| compound | symmetry | system | functional | calculated band-gap energy [eV] |
|---|---|---|---|---|
| Hf$_{6}$TlGaN | F-43m | - | LDA | 0.00 |
| Ta$_{2}$WB$_{6}$ | R-3m | uniaxially strained by +2% along [11-20], zero transverse strain | LAK | 0.00 |
| TlGaF6 | R-3 | - | QSGW | 8.26 |
| La6SbPO6 | Cm | - | GW (G₀W₀@r2SCAN) | 1.82 |
| CaClI | C2/m | - | r2SCAN+D3(BJ) | 4.59 |
| Rh$_{2}$AgGe | Pm-3m | - | HISS+SOC | 0.00 |
| CsUO3Br | P21/m | +1% uniaxial strain along [010] | GGA-PBEsol | 1.81 |
| V$_{4}$Pd$_{5}$Pt$_{3}$ | C2 | biaxially strained by +4.5% in the (001) plane, cell otherwise fixed | LDA | 0.00 |